Calculated properties

K2HfH6 (space group No. 189), Hf_K defect by HSE06 -> acceptor ionization energy (-/0) 4.50 eV, E_CBM - E(-/0) 0.39 eV
beta-gallium oxide (space group No. 12), Al_Ga–Al_Ga by HSE06 -> complex binding energy (> 0 is attractive) for Fermi level at the host's own trapped hole's level 0.00 eV, complex binding energy (> 0 is attractive) for E_F = E_v + E_g/2 0.00 eV, complex binding energy (> 0 is attractive) for n-type limit, E_F = E_c 0.00 eV, complex binding energy (> 0 is attractive) for neutral pair from neutral constituents 0.00 eV
Ba2ZrRuO6 (space group No. 225), Si as a dilute alloying solute by r2SCAN (remark: it replaces Ru) -> solution enthalpy at the solid solubility limit 1.73 eV, ΔV on adding the solute -10.9 Å³ per solute atom
Sr2BN2Cl(100) (space group No. 62), outermost layer Cl, subsurface Sr, from the bulk band edges by HSE06 -> conduction band minimum below the vacuum level 0.84 eV
cubic boron arsenide, H_i defect by HSE06 -> E(0/+) - E_VBM 0.63 eV, donor ionization energy (0/+) 1.19 eV, acceptor ionization energy (-/0) 0.97 eV, E_CBM - E(-/0) 0.85 eV
CaMgSe2 (space group R-3m), F on Se's site by r2SCAN with HSE06 band edges -> E(0/+) - E_VBM 3.09 eV, donor ionization energy (0/+) 0.28 eV, acceptor ionization energy (-/0) 3.12 eV, E_CBM - E(-/0) 0.25 eV
YPt2Si(010) (space group No. 62), outermost layer YSi, subsurface Pt by r2SCAN -> work function Φ 3.10 eV
Cs3Tb2DyS6 (space group No. 12), V_Dy defect by r2SCAN+rVV10 with HSE06 band edges (remark: further charges may be stable) -> zero-phonon energy for electron capture at a centre of charge +1 1.50 eV, Franck-Condon shift d_FC for capture of an electron by a center of charge +1 1.40 eV, average phonon energy for electron capture in charge state +1 19 meV, Huang–Rhys factor S (lower bound, electron capture, q = +1) 72.9, classical ΔE_b for nonradiative electron capture at charge +1 0.00 eV
C15 HfNi2 (space group Fd-3m), (100) surface, ending in half a plane of Hf over 2 Ni by r2SCAN -> E_surf 2.31 J m-2
Sr2V0.25Rh0.75O4 (space group I4/mmm), random alloy by r2SCAN+U -> mean absolute spin magnetic moment within Rh atomic spheres 0.35 Bohr magnetons
Co4Ga(121) (space group No. 87), outermost layer Co4Ga, subsurface Co4Ga by r2SCAN -> mean tensile surface stress (τ_11 + τ_22)/2 3.6 N/m
monoclinic Cu2SiS3, V_Cu defect, Wyckoff site 4a, x = 0, y = 0.09, z = 0 by r2SCAN with HSE06 band edges -> acceptor ionization energy (-/0) 0.13 eV, E_CBM - E(-/0) 2.33 eV